Calculated properties

We ran RPBE//r2SCAN+rVV10 on the reaction HI(g) → I(surface) + 1/2 H2(g) on clean Ru(10-10) surface after uptake of 8.7 I atoms/nm² (0.92 nm² surface cell) (remark: r2SCAN+rVV10 missed its lab check; its electronic state is in doubt; r2SCAN+rVV10's magnetism here may be an artefact) and found that its mean reaction energy (from zero up to this coverage) is -1.18 eV.
When the reaction N(surface) + 1/2 O2(g) → O(surface) + 1/2 N2(g) on initially bare ZrN (100) (9.5 nm⁻² N → O) (0.84 nm² surface cell) is calculated with rev-vdW-DF2//r2SCAN+rVV10 (remark: not checked against measurements), the mean reaction energy (from zero up to this coverage) is -1.58 eV.
We ran r2SCAN+rVV10 on the reaction O(surface) + 2 HCl(g) → 2 Cl(surface) + H2O(g) on initially bare α-Al2O3(1-102), after replacing 0.8 O per nm² by 2 Cl each (1.22 nm² cell) (remark: not checked against measurements) and found that its mean reaction energy (from zero up to this coverage) is -1.14 eV.
We ran rev-vdW-DF2//r2SCAN+rVV10 on the reaction N(surface) + 3/2 Br2(g) → 3 Br(surface) + 1/2 N2(g) on restructured clean β-Si₃N₄(0001) after N-to-Br exchange of 2.7 N nm⁻² at 3 Br per N removed (1.50 nm² surface cell) (remark: not checked against measurements; a rebuilt layer, which a real surface needn't reach; its edge-sharing tetrahedra may be unusually reactive) and found that its mean reaction energy (from zero up to this coverage) is -5.04 eV.
When the reaction 1/2 O2(g) → O(surface) on initially bare Ta(110), after adsorbing 9.8 O per nm² (0.92 nm² cell) is calculated with RPBE//r2SCAN+rVV10 (remark: r2SCAN+rVV10 missed its lab check), the mean reaction energy (from zero up to this coverage) is -4.39 eV and the mean reaction energy (from 6.5 per nm² up to this coverage) is -4.09 eV.
When the reaction Br(g) → Br(surface) on bare 2×2-reconstructed Si(111) containing adatoms and rest atoms, following bromine adsorption to 7.8 × 10¹⁴ cm⁻² (1.53 nm² surface cell) is calculated with RPBE//r2SCAN+rVV10 (remark: r2SCAN+rVV10 missed its lab check on metals; a rebuilt layer, which a real surface needn't reach), the mean reaction energy (from zero up to this coverage) is -2.87 eV.
We ran rev-vdW-DF2//r2SCAN+rVV10 on the reaction 1/2 I2(g) → I(surface) on initially bare Ir(100), after adsorbing 6.8 I per nm² (1.18 nm² cell) (remark: r2SCAN+rVV10 missed its lab check) and found that its mean reaction energy (from zero up to this coverage) is -1.88 eV and its mean reaction energy (from 3.4 per nm² up to this coverage) is -1.43 eV.
We ran RPBE//r2SCAN+rVV10 on the reaction O(g) → O(surface) on O adsorbed on clean cubic TaN(100), coverage 10.4 nm⁻² (0.77 nm² surface cell) (remark: not checked against measurements; a lower structure may exist; a rebuilt layer, which a real surface needn't reach; r2SCAN+rVV10's magnetism here may be an artefact; the slab may be too thin; the starting surface has a lower form) and found that its mean reaction energy (from zero up to this coverage) is -6.87 eV.
When the reaction HCl(g) → Cl(surface) + 1/2 H2(g) on Cl/AlN(10-10) with 8.6 Cl atoms nm⁻² adsorbed on the originally clean surface (0.93 nm² surface cell) is calculated with RPBE//r2SCAN+rVV10 (remark: not checked against measurements; a rebuilt layer, which a real surface needn't reach), the mean reaction energy (from zero up to this coverage) is -0.55 eV.
We ran rev-vdW-DF2//r2SCAN+rVV10 on the reaction NH2(surface) + 1/2 Cl2(g) → Cl(surface) + 1/2 N2(g) + H2(g) on slab of GaN(0001) passivated with NH₂ on ¾ of its uppermost Ga atoms and NH₃ on the remaining ¼, after one-for-one replacement of NH₂ by Cl to a coverage of 5.7 Cl/nm² (1.05 nm² surface cell) (remark: not checked against measurements; the polar slab has an unscreened field) and found that its mean reaction energy (from zero up to this coverage) is -0.97 eV.
We ran rev-vdW-DF2//r2SCAN+rVV10 on the reaction O(surface) + Br2(g) → 2 Br(surface) + 1/2 O2(g) on (0001) face of hexagonal La₂O₃, initially bare, after each of 5.8 O per nm² is replaced by 2 Br (1.20 nm² surface cell) (remark: not checked against measurements; a rebuilt layer, which a real surface needn't reach) and found that its mean reaction energy (from zero up to this coverage) is -1.15 eV.
We ran rev-vdW-DF2//r2SCAN+rVV10 on the reaction O(g) → O(surface) on initially bare Rh(111), after adsorbing 8.0 O per nm² (0.75 nm² cell) (remark: r2SCAN+rVV10 missed its lab check; r2SCAN+rVV10's magnetism here may be an artefact) and found that its mean reaction energy (from zero up to this coverage) is -4.98 eV.
When the reaction H(surface) + HBr(g) → Br(surface) + H2(g) on Ge(100)-(2×1) passivated with one H per dimer atom, in which 0.8 H/nm² have been swapped for Br (1.28 nm² surface cell) is calculated with (RPA+rSE)@PBEsol//r2SCAN+rVV10 (remark: r2SCAN+rVV10 missed its lab check on metals), the mean reaction energy (from zero up to this coverage) is -0.95 eV.
We ran RPBE//r2SCAN+rVV10 on the reaction H(surface) + HI(g) → I(surface) + H2(g) on 4H-SiC(0001), with one H on each top Si atom, after replacing 1.0 H per nm² by I (0.98 nm² cell) (remark: r2SCAN+rVV10 missed its lab check on metals; on the hexagonally stacked one of this polytype's two terraces) and found that its mean reaction energy (from zero up to this coverage) is -0.40 eV.
When the reaction HCl(g) → HCl(surface, split or whole) on initially bare (110)-oriented GaAs after a surface uptake of 4.4 × 10¹⁴ HCl/cm² (1.35 nm² surface cell) is calculated with RPBE//r2SCAN+rVV10 (remark: r2SCAN+rVV10 missed its lab check on metals), the mean reaction energy (from zero up to this coverage) is -0.81 eV and the mean reaction energy (from 2.2 per nm² up to this coverage) is -0.84 eV.
We ran rev-vdW-DF2//r2SCAN+rVV10 on the reaction O(surface) + 2 HF(g) → 2 F(surface) + H2O(g) on fluorinated anatase TiO₂ (001) surface bearing 4.7 terminal F/nm², after 2.3 O/nm² were each substituted by 2 F (1.28 nm² surface cell) (remark: not checked against measurements; a rebuilt layer, which a real surface needn't reach) and found that its mean reaction energy (from zero up to this coverage) is -1.24 eV and its mean reaction energy (from 1.6 per nm² up to this coverage) is -1.22 eV.
We ran rev-vdW-DF2//r2SCAN+rVV10 on the reaction O(surface) + 1/2 S2(g) → S(surface) + 1/2 O2(g) on initially bare α-quartz SiO2(0001), closed by siloxane bridges, after replacing 0.7 O per nm² by S (1.44 nm² surface cell) (remark: not checked against measurements) and found that its mean reaction energy (from zero up to this coverage) is 3.22 eV.
When the reaction 1/2 Cl2(g) → Cl(surface) on clean Pd(100) surface after uptake of 19.8 Cl atoms/nm² (1.21 nm² surface cell) is calculated with r2SCAN+rVV10 (remark: this method missed its lab check; a rebuilt layer, which a real surface needn't reach; its electronic state is in doubt; r2SCAN+rVV10's magnetism here may be an artefact), the mean reaction energy (from zero up to this coverage) is -1.30 eV and the mean reaction energy (from 13.2 per nm² up to this coverage) is -0.95 eV.
We ran r2SCAN+rVV10 on the reaction I(g) → I(surface) on initially bare Au(100), after adsorbing 0.7 I per nm² (1.34 nm² cell) (remark: this method missed its lab check) and found that its mean reaction energy (from zero up to this coverage) is -2.57 eV.